Compound; System; Method; Remark; M_tot (spin) for charge state -1 [μB]; Shortest interatomic distance from the Sb atom to a bonded neighbour, N, charge state -1 [Å]; Q(Sb) from IAO analysis, charge state -1 [e]; Peak single-atom spin from Hirshfeld population analysis, on Sb, in the -1 charge state [μB]
a Si dangling bond (backed by two C and one N) with Sb in place of the Si near the interface of nitrided SiO2 on 4H-SiC(11-20); 0.7 Å into the 4H-SiC from interface 2; HSE06; one site in one model; 1; 2.119; 0.66; 0.44